DFT results

NiRhTaO₆ (#102) | r2SCAN+U | V_zz at the Ni nucleus -3.11 ×10²¹ V/m² | EFG asymmetry parameter η at the Ni site 0.01 | magnitude of C_Q(Ni) 12.2 MHz | highest NQR transition frequency for Ni 6.08 MHz | V_zz at the Rh nucleus 13.1 ×10²¹ V/m² | EFG asymmetry parameter η at the Rh site 0.14
Li₂YScS₄ (#10) | DFT-r2SCAN | V_zz at the Y nucleus 1.37 ×10²¹ V/m² | EFG asymmetry parameter η at the Y site 0.69 | V_zz at the Sc nucleus 0.44 ×10²¹ V/m² | EFG asymmetry parameter η at the Sc site 0.69 | magnitude of C_Q(Sc) 2.36 MHz | highest NQR transition frequency for Sc 0.480 MHz